DFT results

Calculations on a tin-for-phosphorus substitution (SnP) in Al₃GaP₄ (space group P-43m) (ordered alloy) with HSE06 (remark: not checked against measurements) yield a zero phonon line (electron capture at charge 0) of 1.24 eV, a relaxation energy (electron capture at charge 0) of 0.31 eV, a mean phonon energy (electron capture at charge 0) of 39 meV, a lower bound on the Huang Rhys factor (electron capture at charge 0) of 7.8, a classical barrier to nonradiative capture (electron capture at charge 0) of 0.71 eV and an emission peak if radiative (electron capture at charge 0) of 0.94 eV.
With r2SCAN with HSE06 band edges, we obtain for a vanadium-for-zinc substitution in Zn₃MgSe₄ (space group P-43m) (ordered alloy) (remark: this method missed its lab check on levels) a zero phonon line (hole capture at charge 0) of 1.61 eV, a relaxation energy (hole capture at charge 0) of 0.43 eV, a mean phonon energy (hole capture at charge 0) of 24 meV, a lower bound on the Huang Rhys factor (hole capture at charge 0) of 18.1, a classical barrier to nonradiative capture (hole capture at charge 0) of 0.81 eV and an emission width at 300 K (hole capture at charge 0) of 0.36 eV.